Calculated properties

Q: What does r2SCAN with HSE06 band edges give for interstitial F in CuAu-ordered GaAlAs2 in P-4m2 (an ordered alloy) (remark: a lower state may be missing)?
A: The highest stable charge is 1 e and the lowest stable charge is -1 e.

Task: estimate the r2SCAN ΔSCF on HSE06 geometries result for an O atom (bonded to 1 H at 0.97 Å and 2 Si at 1.74 to 1.87 Å; bonded to the added H; 1.0 Å into the amorphous SiO2 from the interface) at interstitial H (charge +1; 1.2 Å into the amorphous SiO2 from the interface) in a stack of SiO2-on-silicon system with (110) substrate orientation (remark: atoms' shifts narrowly missed their lab check; one small model of the interface).
Answer: core-level O 1s binding-energy shift (relative to the same atom without the defect) 3.36 eV

Q: What does rev-vdW-DF2 give for the reaction Mo((CH3)3CN)2(N(CH3)2)2* → Mo(CH3C(CH2)(CH3)N)((CH3)3CN)(N(CH3)2)2* + H* on Mo(110) precovered with 2.3 (CH3)3CN per nm² (lateral cell area: 1.75 nm²)?
A: The C-H distance in the transition state (breaking bond) is 1.55 Å, the magnitude of the transition state's imaginary frequency (rigid slab) is 1110 cm-1, the net Bader charge on the adsorbate in the transition state is -1.47 e and the zero-point correction to the forward barrier is -0.17 eV.

Task: estimate the r2SCAN+rVV10 result for Gd-substituted wurtzite AlN (33.3% cation-site substitution) (zero stress, one Al32Gd16N48 special quasirandom structure (SQS)).
Answer: effective coordination number of Al 3.9, mean bond length of Al 1.924 Å, effective coordination number of Gd 4.0, mean bond length of Gd 2.258 Å, effective coordination number of N 3.3 and mean bond length of N 1.966 Å